Simulation summary

crystal	method	remark	ΔE$_{TS}$ for atom permeation, referenced to the gas-phase atom [eV]	energy at the through-sheet saddle point with respect to an adatom on the defect-free sheet [eV]
single Sc atom on freestanding 1T-HfSe$_2$ monolayer with one Se vacancy in the top Se layer	rev-vdW-DF2 on r2SCAN+rVV10 geometries	the same calculation in r2SCAN+rVV10 missed its lab check; may not be converged	-2.24	1.91